First-principles data

When Sr2CrTaO6 [Fm-3m, cubic] is calculated with r²SCAN+U, the shear modulus is 115 GPa, the Young's modulus is 286 GPa, the Poisson ratio is 0.24, the density is 6.81 g/cm³, the hydrostatic bulk modulus is 182 GPa and the universal anisotropy index is 0.08.

We ran r²SCAN+U on RbFeCr2O8 [Pnma, orthorhombic] and found that its shear modulus is 23.2 GPa, its Young's modulus is 56.7 GPa, its Poisson ratio is 0.22, its density is 3.53 g/cm³, its hydrostatic bulk modulus is 30.4 GPa and its universal anisotropy index is 0.79.